DFT (r2SCAN) gives a Zn atom (bonded to 4 O; 3.90 Å from the defect) at an O vacancy (charge 0; the missing O was bonded to 2 In and 1 Zn; nearest metals Zn at 1.7 Å, In at 1.9 Å, In at 2.4 Å, Zn at 2.9 Å and Zn at 3.1 Å) in amorphous InGaZnO4 generated with a cooling rate of 270 K/ps (remark: such values missed their lab check; a learned potential made the glass) a quadrupole coupling C_Q of ⁶⁷Zn of -26.9 MHz and a field-gradient asymmetry η of 0.56.